Calculated properties

With HSE06@PBE, we obtain for NaLiSbNbS6 in R3 (under uniaxial strain of +1.5% in the [0001] direction) a computed smallest valence-to-conduction band gap at the same k-point of 1.368 eV.

Calculations on vacancy-ordered double perovskite caesium hexachloroplatinate in Fm-3m (under uniaxial strain of +1% in the [111] direction) with LDA yield a hole effective mass mh* harmonically averaged over directions of 3.252 m_e.

Calculations on MgHgSe2 in R3m (at 4.5 GPa) with PBE+D3(BJ) (remark: doubtful: the cell isn't fully relaxed) yield an effective mass of electrons of 0.05 m_e.

With PBEsol, we obtain for Pb2AlTaO6 (lead aluminum tantalum oxide) in P4/mmm a hole effective mass mh* harmonically averaged over directions of 0.477 m_e.